Q: What does LDA give for a sheet of GaS (R-3m) (1 layer)?
A: The electron affinity is 3.95 eV.

Task: estimate the rSCAN result for CsInTe3 (010) (No. 14) (19.9 Å thick).
Answer: electron affinity 3.11 eV